DFT results

1. B diffusion along the Σ9 (221)[1-10] symmetric tilt grain boundary in fcc Ir: RPBE (remark: the same calculation in r2SCAN missed its lab check) migration barrier of the interstitial B (along [1-10]) 0.28 eV, migration barrier of the interstitial B (along [11-4]) 3.06 eV
2. B diffusion along the Σ5 (001) twist grain boundary in bcc W: GGA-PBEsol (remark: the same calculation in r2SCAN missed its lab check) migration barrier of the interstitial B (along [310]) 2.11 eV, migration barrier of the interstitial B (along [-130]) 2.10 eV